Simulation summary

Compound & Symmetry & System & Functional & Result \\
\hline
In3Ga2P3As2 & #160 & silicon at the phosphorus position (site 2 of 3), 11.1% Si doping & r²SCAN & calculated widest gap near the Fermi level 0.277 eV; calculated gap between filled and empty levels 0.000 eV \\
SnSi5 & #44 & (010) facet, film thickness: 5.9 Å, termination: H & r²SCAN+rVV10 & ionization energy 4.5 eV \\